First-principles data

* Pd3Cu2B (Cmmm): DFT (r2SCAN) σ_abs/V for a small spherical nanoparticle in water at λ = 400–700 nm 22 μm²/μm³, σ_abs/V for a small spherical nanoparticle in water at λ = 700–1350 nm 5.5 μm²/μm³
* K2CaAtO6 (Fm-3m): DFT (r2SCAN) net magnetization 0.10 Bohr magnetons per atom
* Na2Sc2NpS6 (C2/m): DFT (r2SCAN) density of states effective mass for electrons 6.1 m_0, conduction-band effective DOS at 300 K 3.8e+20 cm^-3, splitting between the lowest CB and the next like-spin CB 0.03 eV, effective mass of a hole (m*h) 9.1 m_0, valence-band density-of-states effective mass 9.6 m_0, effective valence band density of states (300 K) 7.5e+20 cm^-3
* Ca3EuBr8 (R-3m): r2SCAN+rVV10 enthalpy of formation -2.29 eV per atom
* NaBa2ReO6 (Fm-3m): DFT (r2SCAN) zz component of the Na electric-field-gradient tensor in its principal axis system 0.00 ×10²¹ V/m², zz component of the Ba electric-field-gradient tensor in its principal axis system 0.00 ×10²¹ V/m², zz component of the Re electric-field-gradient tensor in its principal axis system 0.00 ×10²¹ V/m², zz component of the O electric-field-gradient tensor in its principal axis system 0.23 ×10²¹ V/m², EFG asymmetry parameter η at the O site 0.00, magnitude of CQ(O) 0.143 MHz
* V5Fe2 (C2/m): DFT (r2SCAN) shortest V–Fe bond length 2.52 Å
* Sc3PdAl2 (P4/mmm): DFT (r2SCAN) σ_abs/V for a small spherical nanoparticle in water at λ = 400–700 nm 18 μm²/μm³, σ_abs/V for a small spherical nanoparticle in water at λ = 700–1350 nm 4.7 μm²/μm³
* BaGeB2Se6 (P1): DFT (r2SCAN) single-crystal elastic constant C44 18.3 GPa, single-crystal elastic constant C55 30.1 GPa, single-crystal elastic constant C66 12.4 GPa, single-crystal elastic constant C14 0.2 GPa, single-crystal elastic constant C15 0.6 GPa, single-crystal elastic constant C16 -2.5 GPa
* MnPaNpO6 (C2/c): r2SCAN+U V/N 14.6 Å³ per atom
* Au4Bi3Sb (Pm-3m): hybrid DFT (HSE06) calculated energy band gap 0.00 eV
* Y2Rh3Al (R-3m): DFT (r2SCAN) single-crystal elastic constant C11 233 GPa, single-crystal elastic constant C12 70.4 GPa, single-crystal elastic constant C13 98.1 GPa, single-crystal elastic constant C33 244 GPa, single-crystal elastic constant C44 28.9 GPa, single-crystal elastic constant C14 12.5 GPa
* InGa2Sn (Cmcm): DFT (r2SCAN) enthalpy of formation 0.11 eV per atom
* Gd3NbO4S3 (Pna21): DFT (r2SCAN) Weiss temperature -17 K
* Ca10AlTi8TaSi10O50 (P-1): r2SCAN shifted to the HSE06 gap refractive index at 589 nm in a direction 23° from the a axis 1.90, refractive index at 589 nm approximately along c* 1.91, refractive index along the b axis at 589 nm 2.06
* K2Ge2Se5 (P21/m): r2SCAN+rVV10 enthalpy of formation -0.79 eV per atom
* ScMg2Zn9 (R-3m): DFT (r2SCAN) plasma frequency 4.52 eV, rms electron group velocity at EF 5.87 ×10⁵ m/s, ρ0 × λ 15.4 ×10⁻¹⁶ Ω m², lowest plasma frequency ωp 4.44 eV, largest principal plasma frequency 4.56 eV, ρλ product along the best axis 14.6 ×10⁻¹⁶ Ω m²